{"formula": "KHf2SbO6", "sg": "#160", "xc": "hybrid DFT (HSE06)", "calculated band gap [eV]": 5.1}